Calculated properties

Within HSE06, Ti₅Fe₂Ru₈Sn₂Si₃ (C2/m) is found to have a calculated bandgap energy of 0.9 eV.